At the DFT-r2SCAN level, the iron indium tantalum oxide Fe2InTaO6 in R3 shows a mass density of 7.321 g/cm^3, a ⟨d_NN⟩ of 2.007 angstrom, a unit-cell edge length a of 5.274 angstrom, a c-axis lattice parameter of 14.22 angstrom and an average first-shell bond length around the Fe site of 2.104 angstrom. According to DFT-PBEsol, intermetallic BaAuSn in Pmmm has a mass density of 8.227 g/cm^3, a ⟨d_NN⟩ of 3.020 angstrom, a unit-cell edge length a of 4.632 angstrom, a lattice constant b of 4.712 angstrom, a c-axis lattice parameter of 8.377 angstrom and a closest interatomic contact involving gold of 2.736 angstrom. According to DFT-PBEsol, intermetallic V5RuFe4 in P4/mmm has a mass density of 8.148 g/cm^3, a ⟨d_NN⟩ of 2.468 angstrom, a unit-cell edge length a of 2.881 angstrom, a c-axis lattice parameter of 14.22 angstrom and an average first-shell bond length around the V site of 2.581 angstrom. According to DFT-r2SCAN, AlGa6N6Sb in R3m has a mass density of 5.686 g/cm^3, a ⟨d_NN⟩ of 1.991 angstrom, a unit-cell edge length a of 3.166 angstrom, a c-axis lattice parameter of 65.74 angstrom and a mean bond length between the N site and its 4 nearest neighbours of 1.943 angstrom.